Crystal & Case & Functional & Remark & Ta 4f core-level shift (CLS) referenced to the same atom in the defect-free cell [eV] \\
\hline
amorphous SiO$_2$ film with TaN(001) top and bottom electrodes and 4.0 × 10¹⁴ cm⁻² of extra oxygen & Ta atom (bonded to 2 O at 1.93 to 2.30 Å and 4 N at 2.13 to 2.31 Å; bonded to the added O; in the electrode's outer plane) at O on N's site (in the electrode's outer plane) in a stack & LAK ΔSCF on r2SCAN geometries & atoms' shifts narrowly missed their lab check; one small model of the interface & -0.23 \\